## Mg<sub>3</sub>Zn<sub>8</sub>Sn (P3m1), point defect H<sub>i</sub><sup>0</sup>, 36-atom cell
hybrid DFT (HSE06) results
mean density of states in a window of roughly ±0.4 eV centred on E<sub>F</sub>: 0.239 states/eV per atom

## CdI2-type hafnium ditelluride, point defect Nb<sub>Hf</sub>, 1 in 9
DFT (LDA) results
mean density of states in a window of roughly ±0.4 eV centred on E<sub>F</sub>: 0.365 states/eV per atom

## SrMgAgAl2 (Imm2), neutral Mg-on-Sr antisite, 25-atom cell
r²SCAN+D3(BJ) results
mean density of states in a window of roughly ±0.4 eV centred on E<sub>F</sub>: 0.436 states/eV per atom

## Pd<sub>3</sub>TlH (Pm-3m), point defect Ge<sub>Tl</sub>, 1 in 7
SevenNet-0 (machine-learned potential) results
ΔE<sub>sub</sub>: -0.33 eV

## Fe<sub>5</sub>Pd<sub>7</sub> (C2/m), (100) face, 6.6 Å film
r²SCAN+rVV10 results
E<sub>vac</sub> − E<sub>F</sub>: 4.48 eV

## silver orthosilicate (P4<sub>2</sub>/n), point defect In<sub>Si</sub>, 1 in 4
DFT-PBEsol results
ΔE<sub>sub</sub>: 5.44 eV

## ordered InAs<sub>0.5</sub>Sb<sub>0.5</sub> (I-42d), (110) face, 8.9 Å film
DFT-PBEsol results
surface energy σ: 0.48 J/m^2

## BaAg<sub>3</sub>Sn (I4mm), (100) face, 5.0 Å film
DFT (r2SCAN) results
surface energy σ: 0.70 J/m^2

## AgCd<sub>2</sub>AlSe<sub>4</sub> (I-42m), (100) face, 9.0 Å film
hybrid DFT (HSE06) results
electron affinity: 4.53 eV

## Sn5S8Se2 (P-3m1), Br substituting for S (site 3 of 4), 1 in 24
MACE-MPA-0+D3(BJ) (machine-learned potential) results
ΔE<sub>sub</sub>: -0.09 eV

## La<sub>3</sub>Ag<sub>2</sub>Al<sub>7</sub> (R-3m), point defect Al<sub>Ag</sub><sup>0</sup>, 48-atom cell, from the pure elements
PET-OMAD-S (machine-learned potential) results
E<sub>form</sub>: 0.46 eV

## TiNbPdZn (P4mm), neutral Zn-on-Nb antisite, 32-atom cell
DFT (r2SCAN) results
mean outward displacement of first-shell atoms from the defect site: -0.033 Å
maximum host-atom displacement Δr<sub>max</sub>: 0.088 Å

## Pt2Si (P31m), Cr substituting for Pt (4-fold site), 1 in 18
DFT (r2SCAN) results
remark: doubtful: it includes the strain energy of another functional's geometry
ΔE<sub>sub</sub>: 0.88 eV

## SrAgVTe3 (P21/m), (100) surface, 7.6 Å film
DFT (LDA) results
net spin moment: 0.33 μ_B/atom

## RuWO5 (Pmma), neutral O vacancy (next to 2 Ru and 1 W), 28-atom cell, from the pure elements
hybrid DFT (HSE06) results
remark: doubtful: it includes the strain energy of another functional's geometry
E<sub>form</sub>: 3.23 eV

## Sr<sub>5</sub>Zn<sub>6</sub> (C2/m), point defect Ga<sub>Zn</sub> (site 3 of 3), 1 in 18
DFT-PBEsol results
ΔE<sub>sub</sub>: -0.43 eV

## In2VO5 (Cmcm), (001) surface, 15.4 Å film
DFT (r2SCAN) results
remark: doubtful: the gap is so narrow that the bands may be crossed or inverted
theoretical band-gap energy: 0.10 eV

## ordered Si<sub>0.5</sub>Ge<sub>0.25</sub>Sn<sub>0.25</sub> (R-3m), point defect B<sub>Si</sub> (next to 3 Ge and 1 Sn), 1 in 16
r²SCAN+rVV10 results
mean density of states in a window of roughly ±0.4 eV centred on E<sub>F</sub>: 0.096 states/eV per atom

## TiNb4Mo5 (P4/mmm), (101) surface, 12.5 Å film
DFT (r2SCAN) results
mean density of states in a window of roughly ±0.2 eV centred on E<sub>F</sub>: 0.839 states/eV per atom

## UIrSi (Pnma), point defect He<sub>i</sub><sup>0</sup>, 24-atom cell
DFT-PBEsol results
mean density of states in a window of roughly ±0.4 eV centred on E<sub>F</sub>: 1.669 states/eV per atom
spin polarisation of the electronic states near the Fermi level: 46.75 %
total spin moment per cell: 9.56 μ_B

## Ti<sub>4</sub>AlSiC<sub>2</sub> (P-6m2)
WC results
mean density of states in a window of roughly ±0.4 eV centred on E<sub>F</sub>: 0.397 states/eV per atom

## ordered Hf<sub>0.75</sub>Ti<sub>0.25</sub>O<sub>2</sub> (Immm)
PBE0 results
bulk elastic modulus: 229 GPa

## Hf<sub>5</sub>ZrN<sub>4</sub>O<sub>6</sub> (Cm), point defect v<sub>Hf</sub><sup>0</sup> (site 3 of 5), 32-atom cell, from the pure elements
r²SCAN+D3(BJ)-ATM results
E<sub>form</sub>: 14.13 eV

## Mo<sub>2</sub>Ir<sub>5</sub>Pt (Amm2), point defect Pt<sub>Ir</sub><sup>0</sup> (site 3 of 3), 32-atom cell
DFT-PBEsol results
mean density of states in a window of roughly ±0.4 eV centred on E<sub>F</sub>: 0.761 states/eV per atom